| Crystal | System | Theory | Remark | Energy separation of the Γ valley from the lowest conduction band minimum in the undoped crystal [eV] | Gamma-valley energy shift with respect to the CB edge due to doping [eV] | Energy of the conduction-band valley 0.81 of the way from the zone centre to X in the undoped crystal, measured from the conduction-band edge [eV] | Dopant-induced change in the offset from the band edge of the conduction valley at 0.81 of the Γ–X line [eV] |
|---|---|---|---|---|---|---|---|
| germanium (space group Fd-3m) substitutionally doped with magnesium to 6.8×10²⁰ atoms/cm³ (1.56 atomic percent) | periodic array of neutral dopants, at the undoped r2SCAN lattice, no spin-orbit coupling, conduction band edge taken at L | r2SCAN | not checked against measurements | -0.062 | 0.011 | 0.346 | -0.012 |